compound; case; functional; remark; mean optical dielectric constant
tetragonal (P42/nmc) HfO2 with Sn on 12.5% of the cation sites; stress-free, one quasi-random Hf28Sn4O64 cell; DFT (PBEsol); "not checked against measurements; the tetragonal cell is distorted, and is tetragonal only on average"; 5.11
tetragonal (P42/nmc) ZrO2 with N on 3.12% of the anion sites and F on 3.12% of the anion sites; variable-cell relaxation to zero stress, Zr32O60N2F2 supercell; r²SCAN+rVV10; not checked against measurements; 5.13
scandium-doped tetragonal HfO2 (space group P42/nmc) with Sc on 12.5% of its cation sites and compensating vacancies on 3.12% of its O sites; coherent with the (001) plane of the polar phase at +2% biaxial strain, in its own most stable orientation, one SQS supercell (Hf28Sc4O62); r²SCAN+rVV10; "not checked against measurements; the tetragonal cell is distorted, and is tetragonal only on average"; 4.56
polar orthorhombic (Pca21) Hf0.5Zr0.5O2 with In on 6.25% of the cation sites and Ta on 6.25% of the cation sites; stress-free, Hf14Zr14In2Ta2O64 SQS supercell, one configuration; DFT (LDA); not checked against measurements; 5.37
Sc/Ta co-substituted ZrO2 (monoclinic, P21/c) with cation fractions of 3.12% and 3.12%, respectively; stress-free, Zr30ScTaO64 SQS supercell, one configuration; DFT (r2SCAN); not checked against measurements; 4.87
polar orthorhombic Pca2_1 phase of ZrO2 with 12.5% of its cations replaced by La clustered on neighbouring sites and 3.12% of its O sites vacant for charge compensation; variable-cell relaxation to zero stress, Zr28La4O62 supercell; DFT (PBEsol); "not checked against measurements; the polar phase is strongly distorted"; 5.38
Te-doped monoclinic ZrO2 (P21/c) with 6.25% of cation sites substituted; stress-free, Zr30Te2O64 SQS supercell, one configuration; DFT (r2SCAN); not checked against measurements; 4.96
Sn-doped tetragonal Hf0.5Zr0.5O2 (P42/nmc) with 6.25% of the cation sites substituted; stress-free, Hf15Zr15Sn2O64 SQS supercell, one configuration; DFT (PBEsol); not checked against measurements; 5.36
tetragonal (P42/nmc) ZrO2 with S on 6.25% of the anion sites; variable-cell relaxation to zero stress, Zr32O60S4 supercell; hybrid DFT (HSE06); "not checked against measurements; the tetragonal cell is distorted, and is tetragonal only on average"; 4.96
Er-doped monoclinic HfO2 (P21/c) with Er on 12.5% of cation sites and charge-compensating vacancies on 3.12% of O sites; stress-free, Hf28Er4O62 SQS supercell, one configuration; DFT (LDA); not checked against measurements; 4.85
tetragonal (P42/nmc) Hf0.5Zr0.5O2 with Y on 6.25% of the cation sites and F on 3.12% of the anion sites; stress-free, one quasi-random Hf15Zr15Y2O62F2 cell; DFT (PBEsol); not checked against measurements; 5.24
polar orthorhombic HfO2 (space group 29) with cation-site Lu at 12.5% and compensating O vacancies on 3.12% of the O sublattice; stress-free, Hf28Lu4O62 SQS supercell, one configuration; DFT (PBEsol); not checked against measurements; 4.99
polar orthorhombic (space group No. 29, Pca2_1) HfO2 containing Mo on 6.25% of cation sites and compensating cation-site vacancies on 3.12% of cation sites; stress-free, Hf29Mo2O64 SQS supercell, one configuration; DFT (LDA); not checked against measurements; 5.44
polar orthorhombic Hf0.5Zr0.5O2 (space group 29) with cation-site Gd at 12.5% and compensating O vacancies on 3.12% of the O sublattice; (111) film, biaxial strain ε = +2%, one quasi-random cation arrangement in a Hf14Zr14Gd4O62 cell; DFT (r2SCAN); "not checked against measurements; the polar phase is strongly distorted"; 4.72
zinc-doped tetragonal ZrO2 (space group P42/nmc) with Zn on 6.25% of its cation sites and compensating vacancies on 3.12% of its O sites; stress-free, Zr30Zn2O62 SQS supercell, one configuration; DFT (r2SCAN); not checked against measurements; 4.97
Y/V co-substituted ZrO2 (monoclinic, P21/c) with cation fractions of 3.12% and 3.12%, respectively; stress-free, Zr30YVO64 SQS supercell, one configuration; DFT (r2SCAN); not checked against measurements; 4.91